{"compound": "Al2GaIn2N5", "space_group": "R3m, No. 160", "method": "DFT-PBEsol", "elastic constant C13 [GPa]": 89.24, "elastic constant C33 [GPa]": 355.9, "elastic constant C44 [GPa]": 64.46, "Poisson's ratio (Hill average)": 0.295, "Vickers hardness (empirical estimate) [GPa]": 11.90, "longitudinal speed of sound in a polycrystal [km/s]": 6.963}